compound; symmetry; system; method; remark; result
monoclinic As2Se3; P21/c; C on Se's site, on the 4e site with 2 As neighbours at a mean 2.41 Å; r²SCAN+rVV10 with HSE06 band edges; "a lower state may be missing; such peaks were too low in GaN"; emission peak energy for radiative hole capture in charge state -2 1.01 eV
clean (10-10) surface of GaN strained in-plane by +3.0%; -; neutral Si atom on Ga's site, A = 1.40 nm² per surface cell; rev-vdW-DF2//r²SCAN+rVV10; "r2SCAN+rVV10 missed its lab check; may include the trapping of the dopant's carrier"; "surface segregation energy referenced to layer 6, negative if favored 0.17 eV; E_seg (layer 6 → layer 2), negative if favorable -0.69 eV; total-energy difference E_3rd layer − E_6th layer 0.13 eV; segregation energy to the 4th atomic layer from the 6th (negative = energetically favored) -0.19 eV"
thermal ALD of NiSi2 on Si-terminated NiSi2(111) using Ni(PF3)4, SiH4 and H2 in sequence; -; doses: 10 Pa for 2 s then 100 Pa for 10 s then 100 Pa for 10 s, with 5 s purges; a mean-field microkinetic model on r²SCAN+rVV10//rev-vdW-DF2 (worse than guessing on published processes); "this model missed its lab check; no growth of NiSi2; that may be false, as this functional puts deposition too far uphill"; "net Ni atom uptake per ALD cycle at 100 °C 0.00 atoms/nm²; net Si atom uptake per ALD cycle at 100 °C 0.00 atoms/nm²; net Ni atom uptake per ALD cycle at 200 °C 0.00 atoms/nm²; net Si atom uptake per ALD cycle at 200 °C 0.00 atoms/nm²; net Ni atom uptake per ALD cycle at 300 °C 0.00 atoms/nm²; net Si atom uptake per ALD cycle at 300 °C 0.00 atoms/nm²"
gas-phase reaction BiMe3 + HF → BiMe2F + CH4; -; -; CCSD(T)//PBE0-D3(BJ); "not checked against measurements; the barrier from the reactants' complex may be much higher"; single-step enthalpy of the transition state relative to separated reactants at 298 K 112.2 kJ/mol
amorphous InGaZnO4 of low density (5.53 g/cm³); -; O atom (neighbours Ga at 1.82 Å (which has 4 O), Zn at 1.96 Å (4 O), In at 2.05 Å (5 O)), defect-free, quenched sample 2; r2SCAN meta-GGA; "not checked against measurements; a learned potential made the glass"; initial-state ΔBE(O 1s) vs. the O mean in the defect-free film 0.17 eV
splitting of the Si–Si bond of the Si model cluster Si(SiH3)(OH)2-SiH3 by HF acting with HCl under aqueous conditions; -; with 3 extra water molecules treated explicitly, 1 mol L⁻¹ preassembled etchant, via an associative pathway; DLPNO-CCSD(T)/CBS//B3LYP-D4 plus ωB97M-V/SMD solvation; "this method missed its lab check; the change with temperature is unreliable"; lg(k/s⁻¹) per bond from Eyring theory at 80 °C and c(preassociated etchant) = 1 mol/L -2.0
Gd in place of Hf at the 180° domain wall on (010) in polar orthorhombic (Pca21) HfO2; -; with the tetragonal pattern reversed and the polar layers in register, which is locally Pbca, charge -1, defect at (0, 0, 0) of the non-polar parent's cell, one defect per 53 Å² of wall, wall moving with oxygen crossing the cation plane; r²SCAN+rVV10; not checked against measurements; domain-wall propagation barrier in the absence of the defect, at equal wall area 0.826 eV
adlayer of atomic Si on Ni-terminated δ-Ni2Si(100) (axes b < a < c); -; in-plane cell area 1.05 nm²; RPBE//rev-vdW-DF2; "not checked against measurements; the surface itself rearranges; at best metastable in rev-vdW-DF2"; ΔEf per adsorbate at 21.0 nm^-2 vs. SiH4(g) and H2(g), mean 0.10 eV
fluorine interstitial defect in a-In-Ga-O, In/Ga = 2/1; -; fluoride site at q = -1, F–In bond lengths 2.21, 2.22 and 2.65 Å, EF at the CBM, referenced to ½F2; r2SCAN meta-GGA; "a learned potential made the glass; not checked against measurements; one site in one model; includes a lasting rearrangement of the glass"; energy required to form the defect in charge state -1 -3.18 eV
cyclo[CCCCHCHCH] adsorbed on Rh(211); -; -; rev-vdW-DF2; this method missed its lab check; formation energy w.r.t. CH4(g) + H2(g) 6.17 eV
Ru (0001), bare; -; "HfCl4 adsorbed on a full inhibitor layer of 1-hexyne (bound by BuCCH → C6H9* + ½ H2; 6.3 per nm²), less one molecule per cell,, A = 1.57 nm² per cell"; r²SCAN+rVV10; -; "closest Hf···H contact, Hf of the molecule to H of an inhibitor 2.80 Å; precursor Hf height relative to the top of the undisturbed layer (highest heavy atom) 2.8 Å; net charge of the adsorbed molecule by Bader charge analysis 0.00 e"
dissociation of SF5⁻ into SF4⁻ and F in the gas phase; -; -; ωB97M-V//ωB97X-D3(BJ); not checked against measurements; 0 K dissociation energy 4.21 eV
ordered Ga0.125Al0.875N; Cm; point defect Zn_Al, ordered alloy, Wyckoff position 2a, coordinated by 4 N at an average distance of 1.90 Å; r²SCAN with HSE06 band edges + a polaron self-interaction correction; "may be too deep; the host's gap may be too narrow; this method missed its lab check"; "trap level Et − Ev (0/−) 1.20 eV; trap depth Ec − Et (0/−) 4.03 eV"
breaking of the Si-N bond of the SiN_x model cluster SiH(OH)2-NHSiH3 by the HF/H3O⁺ pair in water; -; with 3 extra water molecules treated explicitly, 1 mol L⁻¹ preassembled etchant, via an associative pathway; ωB97M-V/C-PCM//B3LYP-D4; this method missed its lab check; "Gibbs energy change ΔG for forming the prereaction complex from the separated reactants at 25 °C 21.0 kJ/mol; Gibbs free energy of the first transition state (Si-F bond formation and H transfer) relative to the separated reactants at 25 °C 17.7 kJ/mol; G_rel of the intermediate (adduct, 25 °C, separated reactants as reference) -28.2 kJ/mol; Gibbs free energy of TS2 (Si–N bond cleavage) relative to the separated reactants at 25 °C -22.6 kJ/mol; G_rel of the product complex (25 °C, reference: infinitely separated reactants) -79.0 kJ/mol"
hydroxylated α-cristobalite SiO2(101) (single silanols, 4.9 OH/nm²); -; "band of the bend of OH bonded to Si (the lower in wavenumber of 2 such; one mode per cell) at the reacting site before the step O-H* + Hf(OMe)4 → O-Hf(OMe)3* + MeOH, in-plane cell area of 1.6 nm²"; DFT (PBEsol); "not checked against measurements; rough, from few k-points"; total in-plane IR intensity per cell (both components added) 74 km/mol
W (110), bare; -; inhibitor layer of 1,3-diisopropylimidazol-2-ylidene (bound by IiPr → C9H15N2* + ½ H2), A = 1.48 nm² per cell; RPBE//r²SCAN+rVV10; r2SCAN+rVV10 missed its lab check on layers' densities and losses; saturation coverage, until sites run out or further molecules gain over 2.0 eV less than the first 1.3 molecules per nm²